(001)-oriented monoclinic CdGe₂O₆Sn surface [C2/c], 10.5 Å film by DFT-PBEsol → IP 5.68 eV
triclinic AsNbO₄ [P1̄], nanosheet, 1 layer by r2SCAN+D3(BJ)-ATM → IP 6.71 eV
Ba2MgP2 [Cmc21], (100) surface, 4.4 Å film by BEEF-vdW → IP 2.70 eV
(010)-oriented beta-boron oxide surface [Cmc2₁], 6.9 Å film by HISS → IP 9.97 eV
orthorhombic EuCl₂ (europium(II) chloride) [Pnma], (010) surface, 4.4 Å film by DFT-PBEsol → IP 3.58 eV
monoclinic ordered Hf₀.₄Zr₀.₆Se₂ [C2/m], nanosheet, 1 layer by N12-SX → IP 6.00 eV
ordered Sb₂Se₀.₅Te₂.₅, nanosheet by r2SCAN+rVV10 → IP 5.00 eV
(001)-oriented monoclinic BaSe₂Te surface [C2/c], 3.6 Å film by MGGAC → IP 5.08 eV
Cu₂S₃Zr, nanosheet by HSE12 → IP 6.18 eV
CaY2As2 [P4/mbm], (100) surface, 7.8 Å film by DFT-HSE06 (remark: doubtful: this k-mesh is coarse for a metal) → IP 3.46 eV
CsAuF6 [R-3m], (11-20) surface, 4.0 Å film by r2SCAN+rVV10 → IP 9.02 eV
(010)-oriented monoclinic Hg₂InSe surface [C2/m], 10.2 Å film by vdW-DF2 → IP 4.25 eV
(110)-oriented cubic AsRhTi surface [F4̄3m], 4.1 Å film by DFT-PBEsol → IP 4.19 eV
(112̄0)-oriented hexagonal AsCsZn surface [P6̄m2], 8.4 Å film by PBEsol+D3 → IP 3.00 eV
hexagonal CsMnBr₃ (cesium manganese bromide) [P6₃/mmc], (101̄0) surface, 19.6 Å film by HISS (remark: not the ground state) → IP 6.39 eV
(100)-oriented tetragonal Cd₂SeTe₂Zn surface [I4̄m2], 11.0 Å film by TASK → IP 5.53 eV
Cd3Hg2SeTe4 [R3m], (11-20) surface, 6.8 Å film by DFT-HSE06 → IP 5.62 eV
Ruddlesden–Popper potassium tetrafluoronickelate(II), (001) surface, 13.0 Å film by DFT-r2SCAN (remark: not the ground state) → IP 4.39 eV
(001)-oriented monoclinic Br₃HgRb surface [C2/m], 15.3 Å film by DFT-HSE06 → IP 7.11 eV
(001)-oriented tetragonal CaCoF₄ surface [I4₁/a], 5.5 Å film by r2SCAN+rVV10 → IP 5.71 eV
(101̄0)-oriented rhombohedral Br₆Cs₂HgSn surface [R3̄], 9.2 Å film by HISS (remark: doubtful: the cells may differ in a second way, such as a distortion that only some of them made, so their differences needn't come from the stated change) → IP 6.72 eV
Mg2SnSiP4 [I-4], (100) surface, 8.7 Å film by N12-SX → IP 5.17 eV
tetragonal RbCaCl₃ (rubidium calcium chloride) [P4/mbm], (100) surface, 3.7 Å film by DFT-r2SCAN → IP 6.88 eV
SnPt3S8, sheet by DFT-HSE06 → IP 6.82 eV
trigonal Br₆Li₂Pd [P3̄1m], nanosheet, 1 layer by r2SCAN+D3(BJ) → IP 7.44 eV
Br₆Ca₂Pb, nanosheet by DFT-PBEsol → IP 6.99 eV
(100)-oriented tetragonal Cd₂Hg₂Se₅Zn surface [I4̄m2], 4.2 Å film by DFT-PBEsol → IP 5.39 eV
monoclinic PdSeO₃ (palladium selenite) [C2/m], nanosheet, 1 layer by DFT-HSE06 → IP 5.94 eV
(100)-oriented tetragonal ordered Sn₀.₂Ge₀.₈ surface [I4₁/a], 9.2 Å film, hydrogen-capped by DFT-HSE06 → IP 5.06 eV
(001)-oriented rhombohedral GaNiO₃ surface [R3̄], 8.8 Å film by DFT-PBEsol → IP 5.30 eV
(010)-oriented monoclinic Cu₂Rb₂S₄Zr surface [C2/m], 3.8 Å film by r2SCAN+rVV10 → IP 3.97 eV
half-Heusler LiZnAs [F-43m], (110) surface, 8.3 Å film by r2SCAN+D3(BJ) → IP 4.11 eV